Simulation summary

Task: estimate the DFT-PBEsol result for Zn_Al (site 1 of 3) in GaAlPSb in Pm, monoclinic (substitution level 1/12).
Answer: energy of substitution 0.49 eV

Task: estimate the r²SCAN+SOC result for Ag_Au in Nb3Au2 in I4/mmm, tetragonal (substitution level 1/10).
Answer: energy of substitution 0.73 eV

Q: What does DFT-PBEsol give for In_Au in BaAuSn3 in I4mm, tetragonal (substitution level 1/5) (remark: doubtful)?
A: The energy of substitution is 1.14 eV.

Q: What does DFT (LDA) give for Zn_Pd in PdSn5 in Fmmm, orthorhombic (substitution level 1/4) (remark: doubtful: it includes the strain energy of another functional's geometry)?
A: The energy of substitution is 1.35 eV.

Task: estimate the PET-OMAD-S+D3(BJ) (machine-learned potential) result for S_Te (site 3 of 5) in Sb4SeTe5 in Cm, monoclinic (substitution level 1/15).
Answer: energy of substitution -0.23 eV

Q: What does DFT-PBEsol give for Cl_O (5-fold site) in Ba2CuWO6 in I4/mmm, tetragonal (substitution level 1/24)?
A: The energy of substitution is 1.44 eV.

Task: estimate the hybrid DFT (HSE06) result for Zn_Ga (site 1 of 3) in Ga3AlP2Sb2 in R3m, rhombohedral (substitution level 1/12).
Answer: energy of substitution 0.31 eV

Q: What does r²SCAN+rVV10 give for Se_Te (4-fold site) in Rh3Te8 in R-3, rhombohedral (substitution level 1/24) (remark: doubtful: it includes the strain energy of another functional's geometry)?
A: The energy of substitution is 0.17 eV.